Simulation summary

rhombohedral PdAlO₂ (#166), spin-orbit: if heavy
functional: phonons alone in r2SCAN, at 300 K
intrinsic (phonon-limited) resistivity ρ at 300 K: 4.02 μΩ-cm
r2SCAN electron mean free path at 300 K, including any spin-orbit correction: 59.3 nm

orthorhombic CoNiPt (#40)
functional: phonons alone in PBEsol, with the spins held in order, at 300 K
intrinsic (phonon-limited) resistivity ρ at 300 K: 4.40 μΩ-cm
phonon-limited electron mean free path at 300 K: 43.9 nm

trigonal Co₃CuAl₄Si₂ (#164), spin-orbit: if heavy
functional: phonons alone in r2SCAN, at 300 K
intrinsic (phonon-limited) resistivity ρ at 300 K: 11.26 μΩ-cm
r2SCAN electron mean free path at 300 K, including any spin-orbit correction: 19.1 nm

orthorhombic Mg₂Sc₄Zr₃N₉ (#71), spin-orbit: if heavy
functional: phonons alone in r2SCAN, at 300 K
intrinsic (phonon-limited) resistivity ρ at 300 K: 20.74 μΩ-cm
r2SCAN electron mean free path at 300 K, including any spin-orbit correction: 17.0 nm

Sc2NS (P63/mmc), spin-orbit: if heavy
functional: phonons alone in r2SCAN, at 300 K
intrinsic (phonon-limited) resistivity ρ at 300 K: 26.87 μΩ-cm
r2SCAN electron mean free path at 300 K, including any spin-orbit correction: 5.9 nm

trigonal Sc₆VB₈N₃ (#164), spin-orbit: if heavy
functional: phonons alone in r2SCAN, at 300 K
intrinsic (phonon-limited) resistivity ρ at 300 K: 20.13 μΩ-cm
r2SCAN electron mean free path at 300 K, including any spin-orbit correction: 14.8 nm

Fe3Pd (Pm-3n)
functional: phonons alone in PBEsol, with the spins held in order, at 300 K
intrinsic (phonon-limited) resistivity ρ at 300 K: 5.11 μΩ-cm
phonon-limited electron mean free path at 300 K: 44.8 nm

rhombohedral NaSc₂B₂O₂ (#166), spin-orbit: if heavy
functional: phonons alone in r2SCAN, at 300 K
intrinsic (phonon-limited) resistivity ρ at 300 K: 109.90 μΩ-cm
r2SCAN electron mean free path at 300 K, including any spin-orbit correction: 3.5 nm